{"compound": "C10H18O4Pb", "space_group": "P-1", "method": "r²SCAN+rVV10 shifted to the HSE06 gap", "static index of refraction (electronic only)": 1.66, "ε_inf": 2.75, "real part of the complex refractive index at 589 nm": 1.68, "long-wavelength Δn": 0.038, "optical anisotropy Δn (589 nm)": 0.040, "Abbe number V_d": 46}
{"compound": "Li2CdMoF8", "space_group": "C2/m, #12", "method": "r²SCAN+U shifted to the HSE06 gap", "computed absorption onset relative to the band gap [eV]": 2.62, "photon energy at which the direct absorption coefficient reaches 10 μm⁻¹ [eV]": 5.58, "direct optical absorption coefficient α at λ = 589 nm [per μm]": 0.00, "photovoltaic efficiency limit of a 0.5 μm film from direct optical transitions [%]": 0.4}